{"formula": "TiRhGa", "sg": "P63/mmc", "xc": "DFT (r2SCAN)", "largest site-resolved magnetic moment [μB]": 0.08, "magnetization [T]": 0.03, "abs(P(E_F)) [%]": 9, "energy by which FM order is favored over the best competing order [meV per magnetic atom]": 1}
{"formula": "Sillén-type BaBiO2Br", "xc": "hybrid DFT (HSE06)", "computed smallest direct gap [eV]": 4.33}
{"formula": "ScMoF6", "sg": "Fm-3m", "xc": "DFT (r2SCAN)", "K_0 [GPa]": 102}
{"formula": "NiMoO4", "sg": "I41md", "xc": "r²SCAN+U", "transport spin polarization for the optimal current direction [%]": 0.0, "maximum altermagnetic spin splitting [eV]": 0.00, "average altermagnetic spin splitting [eV]": 0.000, "energy of the lowest non-altermagnetic order relative to the lowest altermagnetic order [meV per magnetic atom]": -6.2}
{"formula": "Ba2BiAt", "sg": "Fd-3m", "xc": "r²SCAN+rVV10", "density ρ [g/cc]": 6.06, "E_compound − E_competing phases [meV/atom]": -25}
{"formula": "LaTa2O6", "sg": "Cmmm", "xc": "DFT (r2SCAN)", "cell volume per atom [Å³ per atom]": 13.8}
{"formula": "CaBePN3", "sg": "Pna2_1", "xc": "DFT (r2SCAN)", "total magnetic moment per atom [μB per atom]": 0.00}
{"formula": "hexagonal YAlO3", "xc": "hybrid DFT (HSE06)", "computed bandgap energy [eV]": 5.35}